Formula & Symmetry & System & Theory & Remark & Result \\
\hline
TbCo2Ni3 & Cmmm & +2% biaxial strain in the (100) plane, other dimensions held & DFT-PBEsol & - & density of states within about 0.2 eV of the Fermi level 1.820 states/eV per atom; spin polarisation near the Fermi level -75.91 %; largest spin moment on one atom 5.761 μB; energy relative to the unstrained cell 11.73 meV/atom; mean in-plane stress, positive in tension 6.790 GPa \\
Mn3Sn & P63/mmc & spins ferromagnetic & DFT-PBEsol & - & net moment 1.26 μB per atom \\
Pb$_{2}$SiC & P$\bar{6}$m2 & - & rev-vdW-DF2 & doubtful: it relaxed to a cell whose proportions differ from the given one's by over 8% & lowest optical phonon at the zone centre (negative if imaginary) -201.8 cm⁻¹ \\
BaCu3Ga4 & P4/mmm & - & DFT-r2SCAN & - & density of states within about 0.2 eV of the Fermi level 0.426 states/eV per atom \\
ordered In$_{0.8}$Ga$_{0.2}$P & R3m & - & WC & - & hole mass (harmonic mean over directions) 0.144 m_e \\
GeSb$_{2}$Te$_{4}$ & I$\bar{4}$m2 & under an applied pressure of 1 GPa & DFT-PBE & - & calculated band gap 0.00 eV \\
Hf5GaSn3 & P63/mcm & -1% uniaxial strain along [1-100] & MACE-MPA-0 (machine-learned potential) & - & volume 20.7 Å³ per atom \\
ZnSiO3 & C2/m & at 6 GPa & DFT-PBE & - & calculated smallest direct gap 2.730 eV \\